Computed values

1. Pb₂HgSnS₄ in Pmm2, orthorhombic: SCAN density of electronic states g(E) within roughly 0.2 eV on either side of the Fermi level 0.114 states/eV per atom
2. Y₂Co₂Cu in Immm, orthorhombic: PBEsol+SOC density of electronic states g(E) within roughly 0.2 eV on either side of the Fermi level 0.894 states/eV per atom, maximum local spin moment 0.221 μ_B, largest single-atom μ_orb (magnitude) 0.020 μ_B
3. NiPt₃Co₄ in C222, orthorhombic: DFT-LDA density of electronic states g(E) within roughly 0.2 eV on either side of the Fermi level 1.222 states/eV per atom, spin polarisation in the vicinity of the Fermi level -61.82 %, maximum local spin moment 1.770 μ_B
4. RhIrCu₄ in P4/mmm, tetragonal: r2SCAN+SOC density of electronic states g(E) within roughly 0.2 eV on either side of the Fermi level 0.836 states/eV per atom
5. Pd₂Cu₂InSn in I4mm, tetragonal, ε_biax = -0.8% in the (110) plane: r2SCAN+rVV10 density of electronic states g(E) within roughly 0.2 eV on either side of the Fermi level 0.395 states/eV per atom, E(ε) − E(0) 1.474 meV per atom, average in-plane stress (σ_xx + σ_yy)/2 (tensile > 0) -1.641 GPa
6. CaZrP2 in R-3m: HSE06 hybrid DFT density of electronic states g(E) within roughly 0.2 eV on either side of the Fermi level 0.087 states/eV per atom
7. Pd5Au2Cu in I4/mmm: HSE06 hybrid DFT (remark: doubtful) density of electronic states g(E) within roughly 0.2 eV on either side of the Fermi level 0.532 states/eV per atom
8. CaSn₂ in Fd3̄m, cubic: DFT-LDA (remark: doubtful) density of electronic states g(E) within roughly 0.2 eV on either side of the Fermi level 0.188 states/eV per atom